Computed values

Crystal & Space group & Case & Method & Remark & Result \\
\hline
lithium thiophosphate & I$\bar{4}$3m & - & hybrid DFT (HSE06) & - & computed least direct gap 2.98 eV \\
MgCuAl & Pnma & - & r²SCAN+rVV10 & - & width of the hyperbolic range of photon energy 0.00 eV; chroma C* 2; lightness L* 87; redness a* -2; yellowness b* 0.00; least plasma energy over polarisations 5.42 eV \\
millerite (nickel(II) sulfide) & R3m & - & r²SCAN, from the Fermi surface & - & mean plasma frequency 3.02 eV \\
BaAg$_{2}$GeS$_{4}$ & I222 & - & r²SCAN+rVV10 & - & formation energy -0.94 eV/atom \\
Tl$_{2}$Ac$_{2}$CdSe$_{5}$ & P3m1 & - & DFT (r2SCAN) & - & electronic permittivity 6.66; lowest optical vibration at Γ 20 cm⁻¹; top vibration frequency 208 cm⁻¹ \\
niobium oxytrichloride & P$\bar{4}$2$_{1}$m & - & r²SCAN+rVV10 & without LO-TO splitting & highest zone-center phonon frequency 648 cm-1 \\
Rh$_{2}$ZrGa & I4/mmm & - & DFT (r2SCAN) & - & net magnetic moment 0.00 μB/atom \\
Lu$_{3}$In$_{3}$SiF$_{22}$ & Fm$\bar{3}$m & compare: mixture & RPBE & - & band gap in RPBE 4.98 eV \\